Computed values

Hf2TiRh3 (space group Immm, No. 71) was studied in r2SCAN, where its plasma frequency equals 3.49 eV, its rms Fermi velocity equals 4.25 ×10⁵ m/s, its resistivity times mean free path equals 18.5 ×10⁻¹⁶ Ω m², its lowest plasma frequency equals 2.51 eV, its highest plasma frequency equals 3.98 eV and its resistivity times mean free path along best axis equals 15.0 ×10⁻¹⁶ Ω m².